Formula, Symmetry, System, Theory, Remark, Result, experiment
TlS, "Fm-3m, cubic", start: r²SCAN, G0W0 from r²SCAN, -, "hot-electron lifetime at 2 eV (G0W0) 6.3 fs; electron λ_inel (2 eV, G₀W₀) 3.5 nm; quasihole lifetime at 2 eV from one-shot GW 6.0 fs; inelastic scattering length of holes at 2 eV in the G0W0 approximation 3.7 nm; electron λ_inel (5 eV, G₀W₀) 2.1 nm", -
TaTiSr2O6(121) surface, "I4/m, tetragonal", -, r²SCAN+D3, -, surface energy γ 1.8 J m-2, -
NO2F, "Aea2, orthorhombic", -, r²SCAN+rVV10, -, volume 15 Å³ per atom, -
Cu2SnS2Cl2, R-3m, -, r2SCAN meta-GGA, -, volume 21 Å³ per atom, -
WFeBa2O6, "I4/mmm, tetragonal", temperature: 300, Boltzmann equation in r²SCAN+U, without scattering by spins, "mean phonon thermal conductivity κ_ph at room temperature calculated using r2SCAN with a Hubbard U correction 4.70 W m⁻¹ K⁻¹; κ_lat along the lowest-conductivity axis (T = 300 K, BTE, r²SCAN+U) 4.46 W m⁻¹ K⁻¹; ratio of maximum to minimum directional lattice thermal conductivity at room temperature from the Boltzmann transport equation with r2SCAN+U 1.18", -
SnCu2BaTe4, "P3121, trigonal", -, r²SCAN+rVV10, -, volume 32 Å³ per atom, -
tetragonal perovskite TiSnO3, P4mm, -, r2SCAN meta-GGA, -, G 41 GPa; Young's modulus 103 GPa, -
OsO2, "Pbcn, orthorhombic", -, r2SCAN meta-GGA, -, E_f -1.0 eV per atom, OsO2 (P42/mnm): formation enthalpy = -70.4 kcal/mol (298 K)
YSiS, "P3m1, trigonal", "wavelength: 633, thickness: 10", r2SCAN meta-GGA, -, smallest eigenvalue of the plasma frequency tensor 0.31 eV; intermediate principal plasma energy normalized to the largest 1; optical transmission window width above the lowest-energy plasmon 0.00 eV; reflectance at 633 nm 27 %; −Re(ε)/Im(ε) at a wavelength of 633 nm 0.28; perceptual lightness L* 43, -
TiZr2O3, "P-6, hexagonal", -, r2SCAN meta-GGA, -, G 126 GPa; Young's modulus 314 GPa, -
Ga2CoFe4, "R-3m, rhombohedral", -, "r²SCAN, quasi-harmonic to first order", -, "mean linear thermal expansion coefficient at room temperature from r2SCAN 15.0 ppm/°C; mean α_L (r²SCAN, 300–1000 K) 15.9 ppm/°C; r2SCAN-calculated mean Grüneisen constant at room temperature 2.07; thermal pressure coefficient αK_T at room temperature calculated with r²SCAN 6.64 MPa/K", -
ordered BaMg0.5Cd1.5As2, "P-4m2, tetragonal", carriers: both, "HSE06 with spin-orbit coupling where it matters, at 300 K", -, electron density-of-states effective mass (HSE06) 0.39 m₀; HSE06 density-of-states hole mass m_dh 0.51 m₀, -
MnGeTe2, R-3m, -, r2SCAN meta-GGA, -, volume 26 Å³ per atom, -
ZnYLi4P3, "R3m, rhombohedral", -, r²SCAN+rVV10, -, volume 16 Å³ per atom, -
WSiO4, I41/amd, no spin, r²SCAN+U, -, volume 11 Å³ per atom, -
LiMnAlF6, P321, -, r²SCAN+U, the magnetic order is undecided, magnetic moment 0.2 μ_B/atom, -
SrWO4, I41/amd, -, r2SCAN meta-GGA, -, magnetic moment 0.0 μ_B/atom, -
WTiP2, "P-6m2, hexagonal", -, r2SCAN meta-GGA, -, magnetic moment 0.0 μ_B/atom, -
V2PdSe6, "C2/m, monoclinic", -, r²SCAN+rVV10, -, volume 20 Å³ per atom, -
HfMgCu2O4, "Pnnm, orthorhombic", "temperature: 300, mass of: Hf, mass: 24.3", "Boltzmann equation in r²SCAN+U, with Hf's mass set to 24.3", -, "directionally averaged κ_L at room temperature from the r2SCAN+U phonon BTE with one element's mass altered 12.27 W m⁻¹ K⁻¹; lattice thermal conductivity along the most conductive direction at room temperature from the Boltzmann transport equation (r2SCAN+U, atomic mass of one element changed) 16.01 W m⁻¹ K⁻¹; minimum over directions of the lattice thermal conductivity κ_l at room temperature from r2SCAN+U Boltzmann transport with mass substitution on one element 10.04 W m⁻¹ K⁻¹; ratio of highest to lowest directional lattice thermal conductivity at room temperature from the Boltzmann transport equation with r2SCAN+U and a modified atomic mass for one element 1.59; mean lattice thermal conductivity κ_l at room temperature with all elements monoisotopic and one assigned a different mass (Boltzmann transport, r2SCAN with a Hubbard U) 12.49 W m⁻¹ K⁻¹; r2SCAN+U BTE mode-averaged phonon linewidth normalized by frequency at room temperature with mass substitution on one element 1.92 %", -
AlCu5Ni2, "P4/mmm, tetragonal", -, r2SCAN meta-GGA, -, G 64 GPa; Young's modulus 170 GPa, -
CuLiO2, "C2/m, monoclinic", "gap: own, wavelength: 365, period: 100, width: 30, height: 150", "r²SCAN+U, with independent particles", -, optical constant n of the film at a wavelength of 365 nm 2.11; extinction coefficient κ of the film at a wavelength of 365 nm 1.85, -
MgScCN3, "R3m, rhombohedral", -, r2SCAN meta-GGA, -, ε_∞ (r2SCAN) 4.84, -
YAl3B3O12H3, "Cc, monoclinic", -, HSE06 with spin-orbit coupling, -, difference between the direct and fundamental band gaps (HSE06+SOC) 0.00 eV; HSE06 energy gap without minus with spin-orbit interaction 0.00 eV, -